bare W(110), reaction [C3H9O3Si]* + HfCp(NMe2)3 → NMe2* + [C3H9O3Si]Hf(C5H5)(NMe2)2* (HfCp(NMe2)3 = (cyclopentadienyl)tris(dimethylamido)hafnium) at a full inhibitor layer of trimethoxy(phenyl)silane (bound by SiPh(OMe)3 → SiC9H13O3* + ½ H2; 1.3 per nm²), 1.48 nm² cell; r2SCAN+rVV10; partial charge of the reacting W atom at the transition state from Bader analysis: 0.15 e; partial charge of the reacting O atom at the transition state from Bader analysis: -1.37 e; partial charge of the reacting Hf atom at the transition state from Bader analysis: 2.42 e; partial charge of the reacting N atom at the transition state from Bader analysis: -1.16 e
methylated a-SiO2 (SiOCH model, 2.8 Si-CH3/nm², 1.4 OH/nm²) after the reaction O-H* + WF6 → O-WF5* + HF, reaction WF5* + H2 → WHF4* + HF, lateral cell area: 1.45 nm²; r2SCAN+rVV10 (remark: one patch of a glass that a learned potential made; the slab may have a lower form); partial charge of the reacting W atom at the transition state from Bader analysis: 3.29 e; partial charge of the reacting F atom at the transition state from Bader analysis: -0.66 e
amorphous WO3 surface bearing 4.1 OH groups per square nanometer, a model of the native oxide on W metal, reaction MoCl5 → MoCl4* + Cl*, lateral cell area: 1.46 nm²; r2SCAN+rVV10 (remark: one patch of a glass that a learned potential made; the saddle may be that of another motion); partial charge of the reacting W atom at the transition state from Bader analysis: 3.01 e; partial charge of the reacting O atom at the transition state from Bader analysis: -1.02 e; partial charge of the reacting Mo atom at the transition state from Bader analysis: 2.22 e; partial charge of the reacting Cl atom at the transition state from Bader analysis: -0.53 e
bare tetragonal W2N(001), of the β-Mo2N type, reaction H2 → H* + H* (on the surface's metal atoms), lateral cell area: 1.46 nm²; r2SCAN+rVV10 (remark: the slab has a lower form); partial charge of the reacting W atom at the transition state from Bader analysis: 1.12 e